Simulation summary

1. tetragonal ZrTiPt2Ni2Cd2 (P-4m2), 1 + 1 superlattice: AM05 density of states within about 0.4 eV of the Fermi level 0.743 states/eV per atom
2. MnP-type nickel monosilicide: HSE density of states within about 0.4 eV of the Fermi level 0.184 states/eV per atom
3. L12 TiIr3: GGA-PBEsol density of states within about 0.4 eV of the Fermi level 0.702 states/eV per atom
4. tetragonal Y2FeAu (P4/mmm): MVS density of states within about 0.4 eV of the Fermi level 1.051 states/eV per atom, spin polarisation near the Fermi level -40.99 %
5. orthorhombic MnFeCo (Cmmm), 1 + 1 superlattice: GGA-PBEsol (remark: doubtful) density of states within about 0.4 eV of the Fermi level 1.301 states/eV per atom
6. cubic dipalladium silicide (Fm-3m): AM05 density of states within about 0.4 eV of the Fermi level 0.475 states/eV per atom
7. ScNiZn (Imma): MGGAC density of states within about 0.4 eV of the Fermi level 0.700 states/eV per atom
8. Ti2Si (I4/mcm): rMS-RPBEl density of states within about 0.4 eV of the Fermi level 0.599 states/eV per atom
9. TlInSb4 (P6/mmm), 2 + 2 superlattice: r²SCAN density of states within about 0.4 eV of the Fermi level 0.502 states/eV per atom
10. orthorhombic Ni3Cu (Imm2): r²SCAN density of states within about 0.4 eV of the Fermi level 1.058 states/eV per atom, spin polarisation near the Fermi level -68.48 %, largest spin moment on one atom 0.626 μB
11. orthorhombic TiCrAu10 (Pmmm), 1 + 1 superlattice: MS0 density of states within about 0.4 eV of the Fermi level 0.476 states/eV per atom, spin polarisation near the Fermi level 16.87 %, largest spin moment on one atom 3.773 μB
12. monoclinic HfTiN (P2/m): DFT-LDA density of states within about 0.4 eV of the Fermi level 0.715 states/eV per atom